{"compound": "Si(111), with one H on each top Si atom", "system": "etch step (*Si)GeHF2 + HF(g) → *SiH + GeHF3(g) (HF breaking the last Ge-Si back bond), 1.15 nm² cell", "method": "r2SCAN+rVV10", "remark": "its k-points omit Γ, so the gap may be too wide", "lowest unoccupied orbital energy ε_LUMO of the slab relative to E_vac (post-step, any volatile product removed) [eV]": -3.62}